Computed values

1. monoclinic HfO2 in P2_1/c, monoclinic, Mg–Zr complex (Mg_Hf–Zr_Hf), charge -1, spin 1/2, about C1 symmetry, nucleus: O with 2 Hf at 2.16 to 2.23 Å and 1 Mg at 2.17 Å, with the most spin: HSE (remark: this charge is never the stable one) PAW-sphere p spin population of the atom 0.684 electrons
2. Si–O bond cleavage in Si(OSiH3)(OH)2-OSiH3 (a cluster model of SiO2) by OH⁻ in aqueous solution, no explicit water beyond the model, etchant concentration 1 mol·L⁻¹, associative mechanism: DLPNO-CCSD(T)/CBS//B3LYP-D4 plus ωB97M-V/SMD solvation (remark: this method missed its lab check; with so few waters the separated reactants lie too high, so the etchant seems too reactive) ΔG(separated reactants → reactant complex) at 25 °C -53.9 kJ/mol, ΔG‡(TS1) vs. separated reactants (Si–O formation + H transfer, 25 °C) 6.7 kJ/mol, G_rel of the intermediate (adduct, 25 °C, separated reactants as reference) -49.3 kJ/mol, ΔG_TS2 relative to the free reactants (Si-O breaking, T = 25 °C) -21.3 kJ/mol, ΔG of the product complex vs. separated reactants (25 °C) -44.2 kJ/mol
3. Si(110) with a single fluorine atom chemisorbed on each first-layer silicon atom, etch step (*Si)(*SiF)2SiF + Cl(g) → (*Si)(*SiF)SiClF + *SiF• (Cl• breaking the Si-Si chain bond), supercell cross-section 1.25 nm²: r2SCAN+rVV10 (remark: other bonds change too; the saddle covers only a later part of the step; the saddle may be that of another motion; without the halogen atom's spin-orbit coupling) ZPE(TS) − ZPE(separated reactants) 0.03 eV
4. the reaction acac* + CH3CH2OH* → Hacac* + CH3CH2O* on Pt(111), Hacac: acetylacetone (enol), acac: acetylacetonate: r2SCAN+rVV10//rev-vdW-DF2 (remark: the same calculation in rev-vdW-DF2 missed its lab check) energy barrier measured from the isolated adsorbed reactants 0.26 eV
5. 4H-SiC:Mn (P63mc, [Mn] = 3.0×10²¹ cm⁻³, 6.25% of Si sites), neutral dopant in a periodic supercell, quasi-cubic site with 4 C neighbors, undoped r2SCAN lattice parameters, 3m site symmetry, without SOC: LAK on r2SCAN geometries (remark: not checked against measurements; another form is close in energy, and other methods may prefer it) total spin moment per impurity 3 Bohr magnetons, site-projected magnetic moment of Mn 3.11 Bohr magnetons, moment carried by the atoms neighbouring manganese -0.36 Bohr magnetons
6. C diffusion along the Σ5 (001) twist grain boundary in bcc Mo: r²SCAN (remark: this method missed its lab check) activation energy for diffusion along [310] (including any defect formation energy) 1.94 eV, activation energy for diffusion along [-130] (including any defect formation energy) 1.94 eV, activation energy in the easiest direction minus the bulk value 0.62 eV, Q_gb,min − Q_bulk + E_seg -2.35 eV
7. SnF4(001) facet, reaction Sn(CO)* + 4 F* → Sn vacancy + SnF4(CO)(g) at a top Sn atom (originally bonded to 6 F), 1.65 nm^2 surface supercell: HSE06-D3(BJ)//r2SCAN+rVV10 (remark: not checked against measurements; a state may be metastable) desorption energy (E_des) of the etch product 3.32 eV
8. pristine W(110), band of the umbrella of CH3 bonded to C (one mode per cell) at the reacting site after the step EtSH → SEt* + H* (EtSH dissociates at a bond to H), supercell cross-section 1.1 nm²: GGA-PBEsol (remark: not checked against measurements; the product may have lower forms) absolute IR intensity A per cell (E-field perpendicular to the surface) 0.1 km/mol